When a Ga atom (bonded to 4 O; 3.47 Å from the defect) at an O vacancy holding one H (charge -1; as H on metal; the missing O was bonded to 1 In and 3 Zn; nearest metals In at 1.6 Å, In at 1.8 Å, Zn at 2.0 Å, Zn at 3.6 Å and In at 3.9 Å) in a-InGaZnO4 cooled at a rate of 270 × 10¹² K/s is calculated with DFT (r2SCAN) (remark: such values missed their lab check; a learned potential made the glass; metals trap two of the electrons, and in HSE06 such forms are almost never as stable as charge +1; includes a lasting rearrangement of the glass), the quadrupole coupling C_Q of ⁷¹Ga is -10.8 MHz and the field-gradient asymmetry η is 0.74.